Simulation summary

Q: What does MACE-MPA-0 (machine-learned potential) give for Cu$_5$Pt (No. 164)?
A: The VRH shear modulus G is 58.09 GPa, the E$_{VRH}$ is 154.7 GPa, the c$_{11}$ is 263.1 GPa, the c$_{12}$ is 117.4 GPa, the c$_{13}$ is 92.90 GPa and the c$_{33}$ is 245.4 GPa.

Q: What does DFT (PBE) give for the neutral germanium self-interstitial in ordered Si$_{2.5}$Ge$_{0.5}$N$_4$ (No. 6) (supercell of 28 atoms)?
A: The calculated largest energy gap near the Fermi level is 2.498 eV and the calculated energy of the lowest unoccupied state relative to the highest occupied state is 0.643 eV.

Q: What does PET-OMat-S (machine-learned potential) give for Ru2CoRh3 (P3m1)?
A: The B$_0$ is 240 GPa.

Task: estimate the SevenNet-l3i5 (machine-learned potential) result for CaClF(11$\bar{2}$0) surface (No. 194) (3.9 Å slab).
Answer: surface energy per unit area 0.29 J/m^2

Q: What does DFT (PBEsol) give for the (11-20) surface of PdNiSi4 (R-3m) (5.9 Å film)?
A: The surface energy per unit area is 1.28 J/m^2.

Q: What does DFT (PBEsol) give for Cu$_3$Pt$_2$ (No. 166)?
A: The volume per atom is 13.1 Å³/atom.

Q: What does PBE+U give for wolframite nickel tungstate(001) surface (7.3 Å slab)?
A: The net magnetic moment μ is 0.33 μ_B/atom.

Q: What does DFT (PBE) give for the (010) surface of Si2N2O (Cmc21) (5.5 Å film)?
A: The ionization energy is 6.56 eV.

Task: estimate the HSE06@PBE result for the (100) facet of HfGeO$_4$ (hafnium germanate) (No. 65) (6.5 Å slab).
Answer: calculated energy band gap 3.41 eV

Q: What does DFT-LDA give for the (100) surface of orthorhombic PdSe2 (Pbca) (15.8 Å film)?
A: The average DOS within approximately ±0.2 eV of the Fermi level is 0.577 states/eV per atom.

Task: estimate the rev-vdW-DF2 result for a two-dimensional (2D) nanosheet of CoI$_4$Ni (No. 12) (thickness of 2 layers).
Answer: average DOS within approximately ±0.2 eV of the Fermi level 0.693 states/eV per atom, spin polarization ratio near the Fermi energy 38.23 % and maximum local spin moment 1.124 μ_B

Task: estimate the HSE06 hybrid DFT result for Bi$_2$S$_3$Sb$_2$Te$_3$ (No. 8).
Answer: calculated energy band gap 0.35 eV

Q: What does SCAN give for NaBi (P4/mmm)?
A: The average DOS within approximately ±0.2 eV of the Fermi level is 0.367 states/eV per atom and the average v$_F$ is 10.77 10⁵ m/s.

Q: What does optB88-vdW give for ordered Sr$_{0.2}$Ca$_{0.8}$S(11$\bar{2}$0) surface (No. 166) (6.1 Å slab)?
A: The calculated energy band gap is 1.37 eV.

Task: estimate the RPBE result for a neutral silicon-site vacancy (site 3 of 3) in ordered Ge$_{0.625}$Si$_{0.375}$ (No. 156) (supercell of 32 atoms).
Answer: calculated energy of the lowest unoccupied state relative to the highest occupied state 0.000 eV

Q: What does r2SCAN meta-GGA give for hydrogen substituting for oxygen (site 3 of 6) in ordered Ta$_{1.5}$Nb$_{0.5}$O$_5$ (No. 38) (site fraction 1/20) (remark: doubtful: it includes the strain energy of another functional's geometry)?
A: The substitution energy is 5.08 eV.

Q: What does DFT (PBEsol) give for C40 vanadium disilicide (No. 181)?
A: The average DOS within approximately ±0.4 eV of the Fermi level is 0.464 states/eV per atom.

Task: estimate the MACE-MPA-0 (machine-learned potential) result for a neutral Li interstitial in Y2ScAlO6 (P-6m2) (30-atom cell, from the pure elements).
Answer: energy of formation 0.63 eV

Task: estimate the r2SCAN meta-GGA result for a sheet of Zr2Se3S (Cm) (1 layer).
Answer: calculated energy band gap 0.74 eV

Task: estimate the rev-vdW-DF2 result for a two-dimensional (2D) nanosheet of alpha-tin selenide (No. 62) (thickness of 2 layers).
Answer: energy of cleavage 0.49 J/m^2

Q: What does DFT-LDA give for InTiF4 (P-43m)?
A: The maximum local spin moment is 0.851 μ_B.

Q: What does DFT (PBE) give for anatase-type zirconia(100) surface (8.1 Å slab)?
A: The ionization energy is 6.73 eV.

Q: What does DFT (PBEsol) give for Zr substituting for Hf (site 1 of 3) in Hf5NbC2N4 (P-3m1) (6.67% Zr)?
A: The average DOS within approximately ±0.4 eV of the Fermi level is 0.269 states/eV per atom.

Task: estimate the PET-OMat-S (machine-learned potential) result for ordered Al$_{0.25}$Ga$_{0.75}$Sb (No. 215).
Answer: volume per atom 30.1 Å³/atom